We ran MACE-MPA-0 (machine-learned potential) on Zr2Ni4InGa (space group P-3m1) and found that its energy of formation is -0.50 eV/atom.
When SrMgIrO₆ (space group P312, no. 149) is calculated with MACE-MPA-0 (machine-learned potential), the bulk modulus is 77 GPa.
We ran DFT-PBEsol on a neutral Se-on-Tl antisite in LaTlSe2 (space group R-3m) (28-atom cell) (remark: doubtful: two programs disagree under PBEsol) and found that its largest spin moment on one atom is 0.859 μB.
When a nanosheet of InSbO₃ (space group R3̄, no. 148) (1 monolayer) is calculated with r²SCAN+D3(BJ), the mean electron mass is 0.75 m_e.
We ran rVV10 on indium on the silicon site (In(Si)) in SiS₂ (space group P2₁/c, no. 14) (In doping level: 6.25%) and found that its net spin moment of the cell is 1 μB and its largest spin moment on one atom is 0.143 μB.
We ran DFT (LDA) on ScRuIn (space group P6̄2m, no. 189) (remark: doubtful: it includes the strain energy of another functional's geometry) and found that its energy of formation is -0.34 eV/atom.
We ran DFT-PBEsol on the (101) face of SrGa₆ (space group P4/nbm, no. 125) (4.8 Å thick film) (remark: doubtful: the cells may differ in a second way, such as a distortion that only some of them made, so their differences needn't come from the stated change) and found that its surface energy is 0.70 J/m2.
When a neutral silver vacancy (V(Ag)) in PdAu₉Ag₂ (space group P4/mmm, no. 123) (24 atoms per supercell, pure elements as reference) is calculated with vdW-DF2 (remark: doubtful: it includes the strain energy of another functional's geometry), the defect formation energy is -0.68 eV.
We ran MS-PBEl on bismuth on the tellurium site (Bi(Te)) in stannite Cu₂ZnSiTe₄ (space group I4̄2m, no. 121) (1 of 16 replaced) (remark: doubtful: it includes the strain energy of another functional's geometry) and found that its substitution energy is 1.18 eV.
We ran DFT (LDA) on the (110) face of InGa₂Al₂N₅ (space group I4mm, no. 107) (4.3 Å thick film) (remark: doubtful: it includes the strain energy of another functional's geometry) and found that its surface energy is 1.11 J/m2.
When phosphorus on the boron site (P(B)) in Mn₂B (space group I4/mcm, no. 140) (1 of 8 replaced) is calculated with DFT-PBEsol, the substitution energy is 0.57 eV.
We ran DFT (LDA) on the (112̄0) face of KMg₂Cd₂As₃ (space group R3̄m, no. 166) (6.6 Å thick film) and found that its ionization energy is 4.61 eV.